Calculated properties

With HSE06, as a correction to r²SCAN+rVV10, we obtain for the (110) surface of Ag2Al2Se3S (space group C2) (remark: from the mean of two faces 0.3 eV apart) an IP_HSE06 of 6.36 eV and an E_vac − E_CBM (HSE06, most stable face) of 3.73 eV.

Calculations on the (110) surface of GdTaO4 (space group P2/c) with HSE06, as a correction to r²SCAN+rVV10 yield an IP_HSE06 of 8.61 eV and a HSE06 electron affinity of 2.94 eV.